Simulation summary

Within DFT (r2SCAN), the neutral point defect V<sub>Ni</sub> in orthorhombic W<sub>2</sub>NiRu in Pmmn is found to have a vacancy-induced change in total magnetic moment of 0.00 μB.